Simulation summary

| crystal | symmetry | case | functional | result |
|---|---|---|---|---|
| CoAu2Cu3Sn6 | P3m1 | - | HISS | density of electronic states g(E) within roughly 0.4 eV on either side of the Fermi level 0.332 states/eV per atom |
| HfTi2Ir2PdZnIn2 | Amm2 | - | WC | density of electronic states g(E) within roughly 0.4 eV on either side of the Fermi level 0.555 states/eV per atom |
| Cs2Ca2H2Cl3F | Fmmm | - | MS0 | formation enthalpy -1.99 eV/atom |
| Pd6Sb2P | P-62m | - | PBEsol | lowest optical phonon frequency at Γ (imaginary shown as negative) 29.86 cm⁻¹ |
| Zn2InPN4 | Pmn21 | substitutional cadmium on the indium site, on 1 of 4 sublattice sites | HSE06 | ΔE_sub 2.51 eV |
| RbKAgP | P21/m | neutral rubidium on the silver site, 32-atom supercell | r2SCAN | maximum host-atom displacement 0.479 Å |
| La3Zn2Sn2 | Immm | neutral interstitial oxygen atom, 35-atom supercell | r2SCAN | maximum host-atom displacement 0.254 Å |
| Ti3Co2Si3 | Cmcm | - | HSE06 | formation enthalpy -0.67 eV/atom |